Simulation summary

Q: What does PBE give for Fe6Sn3SiGe2 in P3m1 (remark: doubtful: it includes the strain energy of another functional's geometry)?
A: The alloy formation enthalpy from the P-6m2 parent compounds Fe2SnGe and Fe2SnSi is -6.607 meV per atom.